cubic AlNiTm4 [F-43m, no. 216], wavelength: 365, thickness: 10
functional: r2SCAN
CIELAB yellow-blue coordinate b*: -2
chroma: 3
α_sol (flat surface): 42 %
visible light transmission (VLT) at 10 nm film thickness: 22 %
width of the energy window where the principal components of Re ε differ in sign: 0.00 eV
absolute reflectance anisotropy between polarizations at 365 nm: 0 points

TaNbC2 [R-3m], wavelength: 555, thickness: 200
functional: PBEsol
CIELAB yellow-blue coordinate b*: 16
chroma: 16
α_sol (flat surface): 36 %
visible light transmission (VLT) at 200 nm film thickness: 0.00 %
width of the energy window where the principal components of Re ε differ in sign: 0.00 eV
absolute reflectance anisotropy between polarizations at 555 nm: 3 points